Calculated properties

Ti2BiRbO6 (Amm2) by LDA (remark: without LO-TO splitting) → top zone-centre optical mode 833 1/cm
WHg2O4 (C2/c) by r2SCAN+rVV10 (remark: without LO-TO splitting) → top zone-centre optical mode 908 1/cm